Simulation summary

compound & space group & case & functional & remark & result \\
\hline
tetragonal Cu2ScSi2 & I4/mmm & - & r2SCAN & - & plasma energy 4.5 eV; root mean square Fermi speed 0.75 ×10⁶ m/s; coupling weighted logarithmic mean phonon energy 23 meV; coupling weighted root mean square phonon energy 29 meV; lambda times mean square phonon energy 150 meV²; phonon energy below which half of lambda lies 22 meV \\
tetragonal tungsten tetrabromide oxide & I4 & - & r2SCAN & - & refractive indices for light polarised (across c) 2.540; refractive indices for light polarised (along c) 2.312 \\
MgNi2O3 & P-3m1 & at 300 K & r2SCAN+U & - & lattice thermal conductivity within one 100 nm grain (a) 15 W/(m K); lattice thermal conductivity within one 100 nm grain (b) 15 W/(m K); lattice thermal conductivity within one 100 nm grain (c) 9.4 W/(m K) \\
orthorhombic AlBiSr2Se5 & Cmc2_1 & at a temperature of 600 K & r2SCAN+rVV10 & - & frequency below which heat is carried (50%) 34 cm-1; frequency below which heat is carried (90%) 131 cm-1 \\
rhombohedral In3BiNa4S8 & R-3m & - & r2SCAN & without LO-TO splitting & top optical phonon 297 cm-1 \\
MgZn2S3 & Cmc21 & electrons & r2SCAN with spin–orbit coupling & - & highest power factor over relaxation time (300 K) 2.0 ×10¹⁰ W/(m K² s); highest power factor over relaxation time (600 K) 5.4 ×10¹⁰ W/(m K² s); highest power factor over relaxation time (900 K) 9.7 ×10¹⁰ W/(m K² s) \\
trigonal HgCsBr3 & P3_121 & - & r2SCAN+rVV10 & has imaginary modes & most imaginary phonon frequency -9 cm-1; highest phonon frequency 219 cm-1; highest longitudinal phonon frequency at gamma 219 cm-1 \\
Ge3Te2Se & P3m1 & - & r2SCAN and r2SCAN+rVV10 & - & electronic permittivity 33.5; ionic permittivity 54.0; refractive index 5.79; birefringence 0.654; reflectance below the gap 0.498; electronic polarisability 33.6 Å³ per formula unit \\
tetragonal IrCoCaSi2 & I-4m2 & - & r2SCAN & - & plasma energy 4.3 eV; root mean square Fermi speed 0.62 ×10⁶ m/s; states of both spins at Fermi level 0.29 per eV per atom; electron phonon coupling lambda 0.20; transport electron phonon coupling 0.20; phonon energy below which half of the transport coupling lies 24 meV \\
tetragonal gallium orthotantalate & I4_1md & electrons & r2SCAN with spin–orbit coupling & - & Seebeck coefficient at 900 K (doping 1e+18 per cm³) -648 μV/K; Seebeck coefficient at 900 K (doping 1e+19 per cm³) -450 μV/K; Seebeck coefficient at 900 K (doping 1e+20 per cm³) -257 μV/K; Seebeck coefficient at 900 K (doping 1e+21 per cm³) -95 μV/K \\
tetragonal CrBa3O5 & I4/mcm & - & r2SCAN+U & has imaginary modes & most imaginary phonon frequency -76 cm-1; highest phonon frequency 770 cm-1 \\
orthorhombic cesium manganate(VI) & Pnma & - & HSE06 & - & electronic permittivity 2.85; refractive index 1.69; birefringence 0.026; reflectance below the gap 0.065; electronic polarisability 13.5 Å³ per formula unit \\